DFT results

Q: What does r²SCAN+U give for the (100) surface plane of Ba3Mo2O7 (I4/mmm, No. 139) (Ba3Mo2O7 termination above Ba3Mo2O7)?
A: The magnetic moment within the atomic spheres of the uppermost Mo atoms is 1.01 Bohr magnetons.